First-principles data

Within DFT-PBEsol, a (110)-oriented slab of FeNi (~9 Å slab cut parallel to {100} of the cubic parent structure, with Mn occupying the outermost Fe sites) is found to have a net magnetic moment of 1.85 μB/atom.
VMoTe4 [Pmma] was studied in DFT (LDA) (remark: doubtful: it includes the strain energy of another functional's geometry), where its formation energy equals -0.23 eV/atom.
Within MS2, B4N3P(010) surface [Cm] (6.8 Å slab) (remark: doubtful: it includes the strain energy of another functional's geometry) is found to have a surface energy of 0.50 J/m2.
A Pb dopant on an Al site (site 3 of 5) in Al5P2As3 [R3m] (1 out of 15) was studied in DFT-PBEsol (remark: doubtful: it relaxed to a cell whose proportions differ from the given one's by over 8%), where its substitution energy equals 2.22 eV.
Within DFT-PBEsol, CoNaF4(010) surface [Cmmm] (10.7 Å slab) (remark: doubtful: the gap is so narrow that the bands may be crossed or inverted) is found to have a calculated band gap of 0.04 eV.
B11 CuTi was studied in r2SCAN+rVV10, where its density of states within about 0.4 eV of the Fermi level equals 0.567 states/eV per atom.
Within DFT-PBEsol, zircon-type LuPO4(110) surface [I41/amd] (4.8 Å slab) is found to have an electron affinity of 3.19 eV.
Within DFT (LDA), the (110) facet of galena (PbS) (6.3 Å slab) (remark: doubtful: it includes the strain energy of another functional's geometry) is found to have a surface energy of 0.75 J/m2.
LaYSc2O6 [R3] was studied in DFT-PBEsol (remark: doubtful), where its hole mass (harmonic mean over directions) equals 2.268 m_e.
A neutral Hf-site vacancy in Zr3Hf2N5 [C2/m] (periodic cell with 30 atoms) was studied in r2SCAN+SOC, where its density of states within about 0.4 eV of the Fermi level equals 0.236 states/eV per atom.
A Si dopant on a Ga site in GaIn2Sb3 [I-4m2] (1 out of 5) was studied in DFT-PBE, where its lattice constant a equals 4.589 Å, its lattice constant c equals 19.62 Å, its mean distance from the doped site to its 4 nearest neighbours equals 2.682 Å and its change in volume per atom equals 0.190 %.
A neutral K-site vacancy (site 1 of 2) in K2O6BrCl [R3m] (70-atom host supercell, chemical potentials taken from the elemental phases) was studied in r2SCAN+rVV10 (remark: doubtful: it includes the strain energy of another functional's geometry), where its formation energy equals 5.81 eV.
The (10-10) surface of wurtzite ZnTe [P63mc] (3.8 Å film) was studied in PW91 (remark: doubtful: it includes the strain energy of another functional's geometry), where its surface energy equals 0.18 J/m2. Experiment gives ZnTe (F-43m) a surface energy of 0.56 J/m² ((110) face, fracture energy, fracture experiments).
Y2Mg [R32] was studied in rev-vdW-DF2, where its density of states within about 0.4 eV of the Fermi level equals 1.250 states/eV per atom.
ZnK4PAs [R3m] was studied in DFT-PBEsol, where its volume equals 34.1 Å³/atom.
Within DFT-PBE, Mg2H4MoWO10 [P1] is found to have a volume of 12.3 Å³/atom.